Simulation summary

ZrNi2Hg3 in P6/mmm by PET-OMat-S (machine-learned potential) => lowest zone-center optical phonon frequency (negative if imaginary) -60.37 1/cm
C8H7BrO2 in P-1, at 2 GPa by r²SCAN+D3(BJ) => lowest zone-center optical phonon frequency (negative if imaginary) 54.58 1/cm
CuSc4AlTe8 in No. 111 by PET-OMat-S (machine-learned potential) => lowest zone-center optical phonon frequency (negative if imaginary) 12.94 1/cm
Ti5Ni3 in No. 229 by HSE06 => lowest zone-center optical phonon frequency (negative if imaginary) -105.8 1/cm
Ti2NbCrC3 in No. 8 by PET-OMat-S (machine-learned potential) => lowest zone-center optical phonon frequency (negative if imaginary) 201.3 1/cm
PbGeSi4N8 in I-4 by PET-OMat-S (machine-learned potential) => lowest zone-center optical phonon frequency (negative if imaginary) 120.8 1/cm
Hg3Ga2O6 in No. 167 by SevenNet-0+D3(BJ) (machine-learned potential) => lowest zone-center optical phonon frequency (negative if imaginary) 31.40 1/cm
LiLaSe2 in R-3m by AM05 => lowest zone-center optical phonon frequency (negative if imaginary) 123.8 1/cm
PdAu2Fe4 in No. 65 by PET-OMat-S (machine-learned potential) => lowest zone-center optical phonon frequency (negative if imaginary) 22.69 1/cm
AgTi7 in No. 225 by MACE-MPA-0 (machine-learned potential) => lowest zone-center optical phonon frequency (negative if imaginary) 42.39 1/cm
In3AlGa2N3Sb3 in No. 157 by PET-MAD-S 1.6 (machine-learned potential) => lowest zone-center optical phonon frequency (negative if imaginary) 69.38 1/cm
C30H36Br2N2O4 in P-1, at 1 GPa by rVV10 (remark: doubtful: the cell isn't fully relaxed) => lowest zone-center optical phonon frequency (negative if imaginary) 33.00 1/cm
HfRu3N4 in No. 12 by PET-MAD-S 1.6 (machine-learned potential) => lowest zone-center optical phonon frequency (negative if imaginary) -248.3 1/cm
Ge5S3Te2 in Immm by LDA => lowest zone-center optical phonon frequency (negative if imaginary) -129.1 1/cm
Ta11Mn in No. 65 by MACE-MPA-0 (machine-learned potential) => lowest zone-center optical phonon frequency (negative if imaginary) 78.88 1/cm
Hf2NiSi2 in C2/m by PBEsol => lowest zone-center optical phonon frequency (negative if imaginary) 90.58 1/cm